- L12 Al3Sc(111) / C11b MoSi2(110) junction, listed from the bottom up, matched at 4:7 surface cells, strained by up to 1.8%, each crystal's close-packed rows turned from the last one's by 10°: r²SCAN (remark: this method missed its lab check; an idealized interface) work of adhesion of MoSi2 on Al3Sc 2.40 J m⁻²
- hcp Ru(0001) / 7 atomic planes of N-terminated rock-salt TiN(111) / fcc Rh(111) junction, listed from the bottom up, matched at 9:7:9 surface cells, strained by up to 1.4%, each crystal's close-packed rows turned from the last one's by 19° then 19°: r²SCAN (remark: this method missed its lab check; an idealized interface; it has moments that may be an artifact) adhesion work at the interface of the bottom Ru with TiN 2.55 J m⁻², work of adhesion W_ad of the interface between TiN and the top Rh layer 2.03 J m⁻²
- the fcc Cu(111) / 2 atomic planes of bcc Mo(110) / fcc Cu(111) junction, listed from the bottom up, matched at 10:8:10 surface cells, strained by up to 1.1%, each crystal's close-packed rows turned from the last one's by 6° then 6°, the two leads twinned: PBEsol (remark: the same calculation in r2SCAN missed its lab check; an idealized interface) adhesion energy per unit area between the Mo and the upper Cu 3.72 J m⁻²
- hcp Ru(0001) / Si-terminated fluorite CoSi2(111) junction, listed from the bottom up, matched at 13:7 surface cells, strained by up to 1%, each crystal's close-packed rows turned from the last one's by 5°: RPBE (remark: the same calculation in r2SCAN missed its lab check; an idealized interface) work of adhesion between bottom Ru and top CoSi2 3.24 J m⁻²
- the CsCl-type NiAl(110) / Si-terminated fluorite CoSi2(111) junction, listed from the bottom up, strained by up to 2.8%, each crystal's close-packed rows turned from the last one's by 9°: PBEsol (remark: the same calculation in r2SCAN missed its lab check; an idealized interface) work of adhesion of CoSi2 on NiAl 2.68 J m⁻²
- the hcp Ti(0001) / CsCl-type RuAl(110) junction, listed from the bottom up, matched at 10:6 surface cells, strained by up to 0.8%, each crystal's close-packed rows turned from the last one's by 19°: r²SCAN (remark: this method missed its lab check; an idealized interface) work of adhesion between bottom Ti and top RuAl 4.54 J m⁻²
- the hcp Os(0001) / hcp Ru(0001) junction, listed from the bottom up, strained by up to 0.6%, close-packed rows parallel: r²SCAN (remark: this method missed its lab check; an idealized interface) work of adhesion between the lower Os and the upper Ru 6.18 J m⁻²
- the Mo2N (fcc metal with ordered N in half of its octahedral holes)(001) / fcc Cu(111) junction, listed from the bottom up, matched at 3:10 surface cells, strained by up to 1.5%, each crystal's close-packed rows turned from the last one's by 14°: PBEsol (remark: the same calculation in r2SCAN missed its lab check; an idealized interface) work of adhesion of Cu on Mo2N 2.63 J m⁻²
- hcp Ru(0001) / Zr-terminated CrB-type ZrSi(010) junction, listed from the bottom up, matched at 15:7 surface cells, strained by up to 2.1%, each crystal's close-packed rows turned from the last one's by 5°: PBEsol (remark: the same calculation in r2SCAN missed its lab check; an idealized interface) work of adhesion between bottom Ru and top ZrSi 3.82 J m⁻²
- hcp Ru(0001) / Ta-terminated NaCl-structure TaN(111) / hcp Ru(0001) heterostructure, the TaN being 15 atomic planes thick, listed from the bottom up, matched at 4:3:4 surface cells, strained by up to 0.3%, each crystal's close-packed rows turned from the last one's by 30° then 30°: PBEsol (remark: the same calculation in r2SCAN missed its lab check; an idealized interface; a lower structure may exist) work of adhesion W_ad of the interface between TaN and the top Ru layer 6.05 J m⁻²
- L12 Al3Sc(111) / 2 atomic planes of rock-salt TiN(001) / L12 Al3Sc(111) junction, listed from the bottom up, matched at 3:10:3 surface cells, strained by up to 2.3%, close-packed rows parallel, the two leads aligned: r²SCAN (remark: this method missed its lab check; an idealized interface) adhesion work between TiN and the top Al3Sc 1.25 J m⁻²
- the bcc W(110) / 6 atomic planes of Ta-terminated anti-CdI2-type Ta2N(0001) / bcc W(110) junction, listed from the bottom up, matched at 9:8:9 surface cells, strained by up to 2.1%, close-packed rows parallel: PBEsol (remark: the same calculation in r2SCAN missed its lab check; an idealized interface) work of adhesion W_ad of the interface between Ta2N and the top W layer 6.29 J m⁻²
- Ru(0001) under a methylated silica monolayer that faces it with 4 methyl groups per Si8O12 cell, a model of a low-k dielectric: r²SCAN (remark: not checked against measurements; an idealized interface) work of adhesion, W_ad 0.043 J m⁻²
- Cu(111)/PdSi(010) interface (fcc/MnP structure), listed from the bottom up, matched at 24:4 surface cells, strained by up to 1.4%, each crystal's close-packed rows turned from the last one's by 5°: r²SCAN (remark: this method missed its lab check; an idealized interface) work of adhesion between bottom Cu and top PdSi 2.44 J m⁻²
- coincidence interface of Rh(111) with Si-terminated 3C-SiC(111), matched at 4:3 surface cells, rotated by 30°, SiC strained by 0.7% and 0.7%: RPBE (remark: the same calculation in r2SCAN missed its lab check; an idealized interface) work of adhesion, W_ad 3.76 J m⁻²
- hcp Ru(0001) / Ti-terminated NaCl-structure TiN(111) / hcp Ru(0001) heterostructure, the TiN being 7 atomic planes thick, listed from the bottom up, matched at 9:7:9 surface cells, strained by up to 1.6%, each crystal's close-packed rows turned from the last one's by 19° then 19°: RPBE (remark: the same calculation in r2SCAN missed its lab check; an idealized interface) work of adhesion W_ad of the interface between TiN and the top Ru layer 4.38 J m⁻²
- the bcc Mo(110) / 4 atomic planes of hcp Ti(0001) / fcc Cu(111) junction, listed from the bottom up, matched at 10:9:12 surface cells, strained by up to 1.9%, each crystal's close-packed rows turned from the last one's by 0° then 29°: PBEsol (remark: the same calculation in r2SCAN missed its lab check; an idealized interface) work of adhesion (between the lower Mo and the Ti) 5.09 J/m², adhesion energy per unit area between the Ti and the upper Cu 3.61 J m⁻²
- hcp-Ru(0001)/CsCl-type-IrAl(110) interface, listed from the bottom up, matched at 10:5 surface cells, strained by up to 2.4%, close-packed rows parallel: RPBE (remark: the same calculation in r2SCAN missed its lab check; an idealized interface) work of adhesion between bottom Ru and top IrAl 3.47 J m⁻²
- the hcp Ru(0001) / 1 atomic plane of hcp Ti(0001) / hcp Ru(0001) junction, listed from the bottom up, matched at 16:13:16 surface cells, strained by up to 1.5%, each crystal's close-packed rows turned from the last one's by 14° then 14°: r²SCAN (remark: this method missed its lab check; an idealized interface) adhesion energy per unit area between the Ti and the upper Ru 5.13 J m⁻²
- fcc-Cu(111)/P63/mmc-Al3Ir(11-20) interface, listed from the bottom up, matched at 21:2 surface cells, strained by up to 2.6%, close-packed rows parallel: r²SCAN (remark: this method missed its lab check; an idealized interface) work of adhesion between bottom Cu and top Al3Ir 2.55 J m⁻²
- the bcc Mo(110) / MnP-type NiSi(010) junction, listed from the bottom up, matched at 12:3 surface cells, strained by up to 1%, each crystal's close-packed rows turned from the last one's by 22°: RPBE (remark: the same calculation in r2SCAN missed its lab check; an idealized interface) work of adhesion between bottom Mo and top NiSi 3.33 J m⁻²
- the fcc Rh(111) / C11b MoSi2(110) junction, listed from the bottom up, matched at 3:1 surface cells, strained by up to 1.6%, close-packed rows parallel: RPBE (remark: the same calculation in r2SCAN missed its lab check; an idealized interface) work of adhesion between bottom Rh and top MoSi2 3.94 J m⁻²
- bcc Mo(110) / 4 atomic planes of Mo2N (fcc metal with ordered N in half of its octahedral holes)(001) / bcc Mo(110) junction, listed from the bottom up, matched at 8:3:8 surface cells, strained by up to 3.2%, each crystal's close-packed rows turned from the last one's by 8° then 8°: RPBE (remark: the same calculation in r2SCAN missed its lab check; an idealized interface; a layer is distorted or partly rebuilt; a lower structure may exist) work of adhesion W_ad of the interface between Mo2N and the top Mo layer 3.46 J m⁻²
- hcp Ru(0001) / 2 atomic planes of bcc Mo(110) / hcp Ru(0001) junction, listed from the bottom up, matched at 15:14:15 surface cells, strained by up to 1.8%, each crystal's close-packed rows turned from the last one's by 11° then 11°: r²SCAN (remark: this method missed its lab check; an idealized interface) adhesion energy per unit area between the Mo and the upper Ru 4.95 J m⁻²
- fcc Cu(111) / Zr-terminated CuAl2-type Zr2Si(110) junction, listed from the bottom up, matched at 13:3 surface cells, strained by up to 1.4%, each crystal's close-packed rows turned from the last one's by 11°: r²SCAN (remark: this method missed its lab check; an idealized interface) work of adhesion between bottom Cu and top Zr2Si 2.99 J m⁻²
- Ta-terminated rock-salt TaN(111) / bcc Mo(110) junction, listed from the bottom up, matched at 5:6 surface cells, strained by up to 0.7%, each crystal's close-packed rows turned from the last one's by 19°: RPBE (remark: the same calculation in r2SCAN missed its lab check; an idealized interface) work of adhesion of Mo on TaN 4.55 J m⁻²
- bcc Mo(110) / 4 atomic planes of fcc Rh(111) / bcc Mo(110) junction, listed from the bottom up, matched at 5:6:5 surface cells, strained by up to 2.8%, each crystal's close-packed rows turned from the last one's by 19° then 19°: RPBE (remark: the same calculation in r2SCAN missed its lab check; an idealized interface) adhesion energy per unit area between the Rh and the upper Mo 4.07 J m⁻²
- bcc Mo(110) / L12 Zr3Al(111) junction, listed from the bottom up, matched at 18:4 surface cells, strained by up to 2.3%, close-packed rows parallel: RPBE (remark: the same calculation in r2SCAN missed its lab check; an idealized interface) work of adhesion between bottom Mo and top Zr3Al 3.70 J m⁻²
- fcc Cu(111) / Nb-terminated A15 Nb3Al(001) junction, listed from the bottom up, matched at 15:3 surface cells, strained by up to 1.7%, each crystal's close-packed rows turned from the last one's by 16°: RPBE (remark: the same calculation in r2SCAN missed its lab check; an idealized interface) work of adhesion between bottom Cu and top Nb3Al 2.66 J m⁻²
- coincidence interface of C54 TiSi2(001) with two sheets of graphene, matched at 1:4 surface cells, rotated by 0.1°, graphene strained by -2.8% and -3.4%, with a the shortest axis and c the longest: rev-vdW-DF2 (remark: the same calculation in r2SCAN missed its lab check; an idealized interface; the partner is strained, as a thick film wouldn't be; a lower structure may exist) work of adhesion, W_ad 0.43 J m⁻², separation energy of the interface, with interfacial atoms staying on their original sides 0.52 J m⁻²
- fcc Cu(111) / 3 atomic planes of Ta-terminated rock-salt TaN(111) / hcp Ru(0001) junction, listed from the bottom up, matched at 13:9:12 surface cells, strained by up to 1.4%, each crystal's close-packed rows turned from the last one's by 14° then 30°: RPBE (remark: the same calculation in r2SCAN missed its lab check; an idealized interface) adhesion work at the interface of the bottom Cu with TaN 3.29 J m⁻², work of adhesion W_ad of the interface between TaN and the top Ru layer 4.92 J m⁻²
- coincidence interface of Al3Sc(111) with Si-terminated 3C-SiC(111), matched at 4:13 surface cells, rotated by 13.9°, SiC strained by 4.1% and 4.1%: RPBE (remark: the same calculation in r2SCAN missed its lab check; an idealized interface; the partner is strained, as a thick film wouldn't be; its electronic or magnetic state is unsure) work of adhesion, W_ad 2.15 J m⁻²